First-principles data

Formula; System; Functional; DOS near EF (about ±0.2 eV) [states/eV per atom]; Average Fermi velocity [10⁵ m/s]; Spin polarization near the Fermi level [%]; Largest on-site spin moment [Bohr magnetons]
L10 NiPd; strained +1.2% in shear between [100] and [001]; GGA-PBEsol; 1.698; 2.721; -76.55; 0.804